DFT results

Formula & Space group & Functional & Interstitial electron count per f.u. \\
\hline
Mg14CoNi & Amm2 & r²SCAN & 0.28 \\